DFT results

Gd1 K1 O6 Sr1 W1 (F-43m) by DFT (r2SCAN) → volume 14.5 Å³ per atom